We ran hybrid DFT (HSE06) on an O atom (bonded to 3 Al at 1.79 to 1.82 Å; 2.6 Å from the defect's centre; 5.3 Å into the amorphous Al2O3 from the other interface) at an O vacancy with added N (charge 0; spin moment 1 μB; 5.2 Å into the amorphous Al2O3 from the interface) in a stack of amorphous Al2O3 on amorphous InGa3Zn2O8 (remark: one small model of the interface; includes a wider rearrangement of the stack) and found that its ground-state intrinsic atomic orbital charge q_IAO of O is -0.88 e. When an O atom (bonded to 3 Al at 1.81 to 1.88 Å; 1.8 Å from the defect's centre; 3.6 Å into the amorphous Al2O3 from the interface) at an O vacancy (charge +2; 5.2 Å into the amorphous Al2O3 from the interface) in a stack of bilayer of a-Al₂O₃ on top of a-SiO₂ is calculated with hybrid DFT (HSE06) (remark: one small model of the interface; includes a wider rearrangement of the stack), the ground-state intrinsic atomic orbital charge q_IAO of O is -0.88 e. When an O atom (bonded to 2 Si at 1.64 to 1.65 Å with an angle of 141°; 2.0 Å from the defect's centre; at the Si/SiO2 interface at the channel's lower face) at a Si dangling bond (backed by two Si and one O) with added F (charge 0; 0.2 Å into the amorphous SiO2 from the Si/SiO2 interface at the channel's lower face) in a stack of lanthanum-doped HfO₂/SiO₂ on (001) silicon is calculated with hybrid DFT (HSE06) (remark: one small model of the interface), the ground-state intrinsic atomic orbital charge q_IAO of O is -0.89 e. We ran hybrid DFT (HSE06) on an O atom (bonded to 2 Si at 1.62 Å with an angle of 128°; 3.1 Å from the defect's centre; 2.1 Å into the amorphous SiO2 from the interface) at an N dangling bond (backed by two Si) with O in place of the N (charge 0; 0.1 Å into the amorphous SiO2 from the interface) in a stack of nitrided SiO₂/Si(110) (remark: one small model of the interface) and found that its ground-state intrinsic atomic orbital charge q_IAO of O is -0.92 e. When an O atom (bonded to 1 B at 1.37 Å and 1 Si at 1.66 Å with an angle of 144°; bonded to the added B; 5.4 Å into the amorphous Si4O5N2 from the interface) at a Si dangling bond (backed by two N and one O) with B in place of the Si (charge 0; 4.0 Å into the amorphous Si4O5N2 from the interface) in a stack of Si₄O₅N₂ on (001) silicon is calculated with hybrid DFT (HSE06) (remark: one small model of the interface), the ground-state intrinsic atomic orbital charge q_IAO of O is -0.69 e.